r2SCAN+rVV10 predicts that initially bare diamond(100), with symmetric dimers (2×1), after adsorbing 1.0 HF per nm² (1.01 nm² surface cell) (remark: from a provisional projection; r2SCAN+rVV10's magnetism here may be an artefact) has an initial-state average ICOHP of the back bonds to C left unbroken, for surface C that gains 1 added F neighbors of -12.84 eV and a mean ICOHP of remaining carbon–carbon back bonds after the modification at surface C attached to 1 added F of -10.42 eV.

r2SCAN+rVV10 predicts that 4H-SiC(000-1), with one H on each top C atom, after replacing 9.2 H per nm² by Cl (0.98 nm² cell) (remark: a rebuilt layer, which a real surface needn't reach; from a provisional projection; on the hexagonally stacked one of this polytype's two terraces) has a mean ICOHP in the starting surface of the silicon–carbon back bonds that remain intact, surface Si subsequently bonded to 1 added Cl of -7.27 eV and a mean ICOHP per intact Si–C back bond in the modified surface, surface Si carrying 1 added Cl of -7.05 eV.